DFT results

Cs2GeBr4 [I4/mmm] by WC -> volume 38.0 Å³ per atom
Ge₂Sn₄Se₅Te [No. 156], strained +1.5% in shear between [11̄00] and [112̄0] by PET-OMat-S (machine-learned potential) -> energy relative to the unstrained cell 0.437 meV/atom, shear stress 0.350 GPa
Cr₄ZrSe₈ [No. 164], under biaxial strain of +1.5% in the (0001) plane by PBEsol -> computed band gap 0.00 eV
PtZnPb₂O₆ [No. 146], ordered R3 structure with 40% unlike-atom pairs by HSE06 -> computed band gap 1.95 eV